Simulation summary

| Formula | Symmetry | Method | Result |
|---|---|---|---|
| Cs2KIrO6 | Fm-3m | MACE-MPA-0+D3(BJ) (machine-learned potential) | G<sub>VRH</sub> 18.79 GPa; Young's modulus (Voigt–Reuss–Hill average) 49.62 GPa; stiffness matrix element C11 82.29 GPa; stiffness matrix element C12 27.88 GPa; stiffness matrix element C44 14.61 GPa; Poisson's ratio (Hill) 0.320 |
| Ca<sub>2</sub>Cu<sub>2</sub>AsSb | P-6m2, no. 187 | DFT-HSE06 | G<sub>VRH</sub> 40.85 GPa; Young's modulus (Voigt–Reuss–Hill average) 99.70 GPa; stiffness matrix element C11 150.6 GPa; stiffness matrix element C12 46.22 GPa; stiffness matrix element C13 25.42 GPa; stiffness matrix element C33 76.10 GPa |
| TiNb<sub>2</sub>AlC<sub>2</sub> | P3m1, no. 156 | PET-OMat-S (machine-learned potential) | G<sub>VRH</sub> 119.4 GPa; Young's modulus (Voigt–Reuss–Hill average) 292.8 GPa; stiffness matrix element C11 331.5 GPa; stiffness matrix element C12 91.63 GPa; stiffness matrix element C13 113.1 GPa; stiffness matrix element C33 305.1 GPa |
| GaAl<sub>4</sub>N<sub>2</sub>As<sub>3</sub> | I-4m2, no. 119 | PET-OMat-S (machine-learned potential) | G<sub>VRH</sub> 52.40 GPa; Young's modulus (Voigt–Reuss–Hill average) 132.7 GPa; stiffness matrix element C11 171.4 GPa; stiffness matrix element C12 46.30 GPa; stiffness matrix element C13 75.06 GPa; stiffness matrix element C33 117.5 GPa |
| Al<sub>2</sub>SnSe | I-42d, no. 122 | DFT-PBEsol | G<sub>VRH</sub> 24.05 GPa; Young's modulus (Voigt–Reuss–Hill average) 62.28 GPa; stiffness matrix element C11 70.27 GPa; stiffness matrix element C12 42.67 GPa; stiffness matrix element C13 38.92 GPa |
| NaAgCdS2 | P3m1 | DFT-PBEsol | G<sub>VRH</sub> 14.71 GPa; Young's modulus (Voigt–Reuss–Hill average) 39.08 GPa; stiffness matrix element C11 79.12 GPa; stiffness matrix element C12 41.57 GPa; stiffness matrix element C13 18.38 GPa; stiffness matrix element C33 47.55 GPa |
| Y<sub>2</sub>Au<sub>2</sub>Zn | Cmmm, no. 65 | PET-MAD-S 1.6 (machine-learned potential) | G<sub>VRH</sub> 29.86 GPa; Young's modulus (Voigt–Reuss–Hill average) 79.44 GPa; Poisson's ratio (Hill) 0.330; longitudinal sound speed in the polycrystalline material 3.533 km s⁻¹; S-wave velocity of the polycrystalline material 1.780 km s⁻¹; θ<sub>D</sub> from the mean sound velocity 210.6 K |
| Zn5S3TeSe | P1 | Stillinger-Weber (force field) | G<sub>VRH</sub> 34.42 GPa; Young's modulus (Voigt–Reuss–Hill average) 90.59 GPa; highest Γ-point phonon frequency of the simulation cell 443.5 cm⁻¹; E<sub>mix</sub> (ref. Zn<sub>5</sub>S<sub>3</sub>Se<sub>2</sub> and Zn<sub>5</sub>S<sub>3</sub>Te<sub>2</sub>, both C2) 5.240 meV/atom; Poisson's ratio (Hill) 0.316; longitudinal sound speed in the polycrystalline material 5.219 km s⁻¹ |